Simulation summary

With r2SCAN, we obtain for Sr5Cr2N6 [C2/c] a second-order elastic constant C46 of -8.7 GPa. With r2SCAN+rVV10, we obtain for Ba5Ge2Te2 [Cmce] a second-order elastic constant C11 of 62.7 GPa, a second-order elastic constant C12 of 16.1 GPa, a second-order elastic constant C13 of 16.1 GPa, a second-order elastic constant C22 of 60.6 GPa, a second-order elastic constant C23 of 20.5 GPa and a second-order elastic constant C33 of 59.2 GPa. With r2SCAN+rVV10, we obtain for BaSr2CaTe4 [P2/m] a second-order elastic constant C46 of 10.6 GPa. With r2SCAN, we obtain for Sc2WRu5Si2 [P4/mbm] a second-order elastic constant C11 of 351 GPa, a second-order elastic constant C12 of 159 GPa, a second-order elastic constant C13 of 159 GPa, a second-order elastic constant C33 of 401 GPa, a second-order elastic constant C44 of 132 GPa and a second-order elastic constant C66 of 128 GPa. Calculations on Dy2Ni2In [Cmmm] with r2SCAN yield a second-order elastic constant C11 of 118 GPa, a second-order elastic constant C12 of 72.0 GPa, a second-order elastic constant C13 of 75.3 GPa, a second-order elastic constant C22 of 137 GPa, a second-order elastic constant C23 of 54.0 GPa and a second-order elastic constant C33 of 117 GPa. With r2SCAN, we obtain for TiRuSi [Pnma] a second-order elastic constant C11 of 278 GPa, a second-order elastic constant C12 of 105 GPa, a second-order elastic constant C13 of 160 GPa, a second-order elastic constant C22 of 304 GPa, a second-order elastic constant C23 of 217 GPa and a second-order elastic constant C33 of 313 GPa. Calculations on DyMn2O5 [Pbam] with r2SCAN+U yield a second-order elastic constant C11 of 211 GPa, a second-order elastic constant C12 of 113 GPa, a second-order elastic constant C13 of 123 GPa, a second-order elastic constant C22 of 374 GPa, a second-order elastic constant C23 of 123 GPa and a second-order elastic constant C33 of 372 GPa. Calculations on ordered Hf0.5Zr0.5Si [Pmc21] with r2SCAN yield a second-order elastic constant C11 of 260 GPa, a second-order elastic constant C12 of 79.4 GPa, a second-order elastic constant C13 of 116 GPa, a second-order elastic constant C22 of 323 GPa, a second-order elastic constant C23 of 82.3 GPa and a second-order elastic constant C33 of 251 GPa.